DFT results

Within r2SCAN + T-matrix and Boltzmann transport, Er on Zn's site in wurtzite ZnO (P63mc) (charge +1, no free-carrier scattering, 1e20 defects/cm³) (remark: this method missed its lab check on dopants that give free carriers; the defect's scattering is probably a little low) is found to have a mean defect scattering rate of 1.5 THz phonons of 93 ns⁻¹, a mean defect scattering rate of 2 THz phonons of 77 ns⁻¹, a mean defect scattering rate of 3 THz phonons of 45 ns⁻¹ and a mean defect scattering rate of 4 THz phonons of 29 ns⁻¹. Mg on Si's site in 3C-SiC (F-43m) (charge -2, no free-carrier scattering, 1e20 defects/cm³) was studied in r2SCAN + T-matrix and Boltzmann transport (remark: this method missed its lab check on dopants that give free carriers; the defect's scattering is probably a little low), where its mean defect scattering rate of 2 THz phonons equals 0.062 ns⁻¹, its mean defect scattering rate of 3 THz phonons equals 0.30 ns⁻¹, its mean defect scattering rate of 4 THz phonons equals 1.1 ns⁻¹, its mean defect scattering rate of 6 THz phonons equals 12 ns⁻¹, its mean defect scattering rate of 8 THz phonons equals 94 ns⁻¹ and its mean defect scattering rate of 12 THz phonons equals 54 ns⁻¹. A substitutional fluorine dopant (F_C) in diamond (C) (charge +1, no free-carrier scattering, 1e20 defects/cm³) was studied in PBEsol (partly with r2SCAN force constants) + T-matrix and Boltzmann transport (remark: the same calculation in r2SCAN missed its lab check on dopants that give free carriers; from a small supercell, whose images affect the defect strongly), where its mean defect scattering rate of 4 THz phonons equals 0.73 ns⁻¹, its mean defect scattering rate of 6 THz phonons equals 54 ns⁻¹, its mean defect scattering rate of 8 THz phonons equals 100 ns⁻¹, its mean defect scattering rate of 12 THz phonons equals 42 ns⁻¹, its mean defect scattering rate of 16 THz phonons equals 110 ns⁻¹ and its mean defect scattering rate of 24 THz phonons equals 93 ns⁻¹. Substitutional arsenic on the nitrogen site (As_N) in Al1 N1 (charge +2, 2 unpaired electrons, no free-carrier scattering, 1e20 defects/cm³) was studied in HSE06 (partly with r2SCAN force constants) + T-matrix and Boltzmann transport (remark: the same calculation in r2SCAN missed its lab check on dopants that give free carriers; the defect's scattering is probably a little low; leaves out scattering by the defect's spin or reorientation; rough, as its electronic state depends on the k-points), where its mean defect scattering rate of 2 THz phonons equals 22 ns⁻¹, its mean defect scattering rate of 3 THz phonons equals 320 ns⁻¹, its mean defect scattering rate of 4 THz phonons equals 400 ns⁻¹, its mean defect scattering rate of 6 THz phonons equals 160 ns⁻¹, its mean defect scattering rate of 8 THz phonons equals 180 ns⁻¹ and its mean defect scattering rate of 12 THz phonons equals 190 ns⁻¹. Within r2SCAN + T-matrix and Boltzmann transport, substitutional hafnium on the boron site (Hf_B) in cubic BAs (charge +1, Hf relaxed off the site, no free-carrier scattering, 1e20 defects/cm³) (remark: this method missed its lab check on dopants that give free carriers) is found to have a mean defect scattering rate of 1.5 THz phonons of 3.4 ns⁻¹, a mean defect scattering rate of 2 THz phonons of 47 ns⁻¹, a mean defect scattering rate of 3 THz phonons of 240 ns⁻¹, a mean defect scattering rate of 4 THz phonons of 140 ns⁻¹, a mean defect scattering rate of 6 THz phonons of 100 ns⁻¹ and a mean defect scattering rate of 8 THz phonons of 100 ns⁻¹. Within r2SCAN + T-matrix and Boltzmann transport, a vacancy on O's site in Ga1 In1 O4 Zn1 (R3m) (ordered model, (3 Ga + 1 Zn)-coordinated O site, neutral, 1e20 defects/cm³) (remark: this method missed its lab check; the real, disordered material conducts heat much less well; a lower structure may have been missed; this charge state may not be the stable one) is found to have a mean defect scattering rate of 0.5 THz phonons of 0.018 ns⁻¹, a mean defect scattering rate of 1 THz phonons of 0.26 ns⁻¹, a mean defect scattering rate of 1.5 THz phonons of 1.4 ns⁻¹, a mean defect scattering rate of 2 THz phonons of 6.0 ns⁻¹, a mean defect scattering rate of 3 THz phonons of 49 ns⁻¹ and a mean defect scattering rate of 4 THz phonons of 30 ns⁻¹.